VB3 (R-3m), (11-20) surface, 4.4 Å film by PBEsol => work function 4.9 eV
TiV2 (P63/mmc), (10-10) surface, 13.0 Å film by PBEsol => work function 4.1 eV
Ba3Pd3Cu, (001) film, about 15 Å thick (on the ordered crystal's own axes), with Pt for the outermost Pd by HSE06 => work function 2.3 eV
MoP2 (Cmc21), (100) surface, 9.4 Å film by MS-PBEl => work function 4.1 eV
Mg₃IrAu₂ (110) (P4/mmm), slab thickness = 13.4 Å by PBEsol => work function 4.2 eV
Nb₃VTe₈, Sb_Te center (next to 2 Nb and 1 V) in a sheet, doped with 4.17% antimony by HSE06 (remark: not the ground state; doubtful: this k-mesh is coarse for a metal) => work function 4.9 eV
BaZn₂Al₅ (100) (Immm), slab thickness = 4.2 Å by HSE06 => work function 3.9 eV
Ir₃Ni, (100) thin film, thickness ≈ 8 Å, Pt substituted for the outermost Ir by PBEsol => work function 5.4 eV
Co₃Si (010) (Cmcm), slab thickness = 7.3 Å by BEEF-vdW => work function 5.0 eV
MnAlSi (001) (P4/nmm), slab thickness = 5.7 Å by PBEsol => work function 4.5 eV
Fe₅Co₂Pt₂Ni (110) (P4mm), slab thickness = 5.7 Å by PBEsol => work function 5.0 eV
ZrPt₇Ge₂ (100) (I4/mmm), slab thickness = 6.0 Å by PBEsol => work function 5.0 eV
PdGaO₂ (11-20) (R-3m), slab thickness = 4.4 Å by HSE06 => work function 4.1 eV
Mg₂Co₃Ga, (10-10) thin film, about 8 Å thick, orientation given in the ordered crystal's axes, with ruthenium in place of the outermost cobalt by PBEsol => work function 3.9 eV
NbPtPd₄ (100) (Cmmm), slab thickness = 7.8 Å by OFR2 => work function 4.8 eV
FeBi₂HfO₆ (010) (P2₁/c), slab thickness = 12.0 Å by AM05 => work function 3.8 eV
Au₅Zn₄Al (110) (P4/mmm), slab thickness = 8.9 Å by HSE06 => work function 4.7 eV
HfZrN₂ (010) (C2/m), slab thickness = 6.3 Å by r2SCAN => work function 3.9 eV
LaAuSTe (R-3m), nanosheet, 1-layer by r2SCAN+D3(BJ) => work function 5.0 eV
Ni₃Bi₂Te₂ (001) (C2/m), slab thickness = 11.5 Å by PBEsol => work function 4.3 eV
Pd3Au2Al (Cmmm), (010) surface, 6.2 Å film by r2SCAN (remark: doubtful) => work function 5.0 eV
Ni4Al, (001) film, about 7 Å thick, with Ga for the outermost Al by PBEsol => work function 4.9 eV
Zr3Co2Cu3 (P-62m), (10-10) surface, 5.7 Å film by PBEsol => work function 3.9 eV
θ-CuGa₂ (001) (P4/mmm), slab thickness = 5.8 Å by r2SCAN+D3(BJ) => work function 4.5 eV